## TiN(100) (clean surface), reaction [C4H9S]* + GaMe3 → Me* + [C4H9S]GaMe2 (GaMe3 = trimethylgallium) at a full inhibitor layer of butanethiol (bound by BuSH → C4H9S* + ½ H2; 5.6 per nm²), at a gas pressure of 10 Pa, in a 1.78 nm² simulation cell
transition-state theory on r2SCAN+rVV10 results
remark: not checked against measurements; from a constrained structure, not a true saddle; in the adsorbed product the ligand only bridges to the surface; the products lie above the transition state; the reference layer relaxed to a lower form; the top may be a constrained point on the way into the layer; with estimated vibrations
log10 of the reverse rate constant in s⁻¹ at 250 °C: 8.7

## clean Cu(111), dicarbonyl(cyclopentadienyl)cobalt adsorbed on a full inhibitor layer of acetic acid (bound by AcOH → C2H3O2* + ½ H2; 6.7 per nm²), 1.48 nm² of surface per supercell
r2SCAN+rVV10 results
shortest carbon–hydrogen distance, from the molecule to an inhibitor: 2.70 Å
precursor Co height above the top non-hydrogen atom of the undisturbed layer: 3.1 Å
Bader net charge of the adsorbate: 0.01 e

## disordered RuO2 layer on Ru(0001), with 3.8 OH per nm² (a model of ruthenium's native oxide), reaction Ru(chd)(CO)3 → Ru(chd)(CO)2* + CO (Ru(chd)(CO)3 = tricarbonyl(1,3-cyclohexadiene)ruthenium), 1.57 nm² cell, gas at 10 Pa
transition-state theory on rev-vdW-DF2//r2SCAN+rVV10 results
remark: this method missed its lab check on sticking probabilities; a lower, reacted state exists; a structure isn't fully relaxed; its electronic state is in doubt; one patch of a glass that a learned potential made; other bonds change too; with estimated vibrations
Arrhenius activation energy for reaction from the adsorbed state (250 °C): 0.86 eV
base-10 logarithm of the unimolecular rate constant from the adsorbed state in s⁻¹ at 250 °C: 3.7
log10 of the reverse rate constant in s⁻¹ at 250 °C: 11.4
base-10 logarithm of the reactive sticking coefficient, 250 °C: -7.6

## alpha-cristobalite SiO₂(101) with 4.9 surface OCH₃ sites/nm², RuO4 adsorbed, at a gas pressure of 10 Pa, in a 1.63 nm² simulation cell
transition-state theory on HSE06-D3(BJ)//r2SCAN+rVV10 results
remark: not checked against measurements
log₁₀ of the equilibrium fractional surface coverage of the undissociated molecule at 250 °C, reactions excluded: -7.5

## clean NiSi(010) (Pnma setting, b the shortest axis), tetrakis(dimethylamido)hafnium adsorbed on a full inhibitor layer of aniline (bound by aniline → C6H6N* + H*; 2.7 per nm²), 1.13 nm² of surface per supercell
transition-state theory on optB88-vdW//r2SCAN+rVV10 results
remark: not checked against measurements; the slab has a lower form; with estimated vibrations
Arrhenius activation energy for molecular desorption (250 °C): 1.20 eV
lg(k_des/s⁻¹), molecular desorption, T = 150 °C: 4.7
lg(k_des/s⁻¹), molecular desorption, T = 250 °C: 7.5
lg(k_des/s⁻¹), molecular desorption, T = 350 °C: 9.4

## amorphous HfO2 with 6.7 OH per nm², carrying the product of Ru(chd)(CO)3 → Ru(chd)(CO)2* + CO, reaction Ru(chd)(CO)2* + H2 → RuH(CO)2(chd·H)* (and then RuC8H10O2 leaves to the gas), 1.19 nm² cell
ωB97M-V//r2SCAN+rVV10 results
remark: not checked against measurements; a higher saddle may lie on the way; a lower path may exist; one patch of a glass that a learned potential made
activation barrier from the adsorbed state: 0.88 eV
apparent activation energy relative to the separated reactants: 0.76 eV

## OH-terminated amorphous InGaZnO₄ (6.9 OH nm⁻²), (1-ethyl-1,4-cyclohexadiene)(ethylbenzene)ruthenium adsorbed, 1.16 nm² of surface per supercell
r2SCAN+rVV10 results
remark: not checked against measurements; crowded by its periodic images; one patch of a glass that a learned potential made; the slab has a lower form
E_ads of the molecule (negative = bound): -1.26 eV

## Ge(100)-(2×1), with one H on each dimer atom, Mo(CO)6 adsorbed, 1.28 nm² cell
optB88-vdW//r2SCAN+rVV10 results
remark: not checked against measurements
E_ads of the molecule (negative = bound): -0.54 eV